1. Sr2Rh2Ga (C2/c, no. 15): r2SCAN interband ε2 (3 eV) 9.6, interband ε2 (5 eV) 3.9
2. BaNiPuO6 (C2/c, no. 15): r2SCAN+U mean Bader basin volume (Ba) 26.1 Å³, mean Bader basin volume (Ni) 7.8 Å³, mean Bader basin volume (Pu) 13.1 Å³, mean Bader basin volume (O) 15.2 Å³